Calculated properties

## FeRu4CoAl6 (Amm2)
r²SCAN+rVV10 results
remark: not the ground state
magnetic moment: 0.22 μB per atom

## Hf8FeCoZn2 (I4/mmm)
r²SCAN+rVV10 results
magnetic moment: 0.11 μB per atom

## Hf5Mn4Ga (1 1 0) (P4/mmm), 8.9 Å thick
PBEsol results
magnetic moment: 0.47 μB per atom

## FePt2Zn (1 1 0) (P4/mmm), 9.8 Å thick
r2SCAN results
magnetic moment: 0.93 μB per atom

## Fe6Co (I4/mmm), (110) surface, 9.9 Å film
PBEsol results
magnetic moment: 2.33 μB per atom

## Fe5Rh, (100) surface slab, approx. thickness 13 Å, Cu instead of the outermost Fe
HSE06 results
magnetic moment: 1.95 μB per atom

## MnIr3 (1 1 1) (Pm-3m), 6.5 Å thick
HSE06 results
magnetic moment: 0.86 μB per atom

## PdPtNi3 (Pm)
HSE06 results
remark: doubtful: the cells may be in different spin or electronic states, so their differences needn't come from the stated change
magnetic moment: 0.74 μB per atom